Computed values

crystal & system & theory & remark & Fermi level above the valence band edge [eV] & optical effective mass of the electrons [m_e] & unscreened plasma energy [eV] \\
\hline
P-4m2 phase of GaAlAs$_2$ in which silicon substitutes for 12.5% of the gallium atoms (1.4×10²¹ dopants per cm³) & neutral dopants arranged periodically in an ordered alloy, fixed undoped r2SCAN cell, without spin-orbit interaction & TASK on r²SCAN geometries & the same calculation in HSE06 missed its lab check; the sampled k-points may miss some valleys & 2.434 & 0.381 & 2.22 \\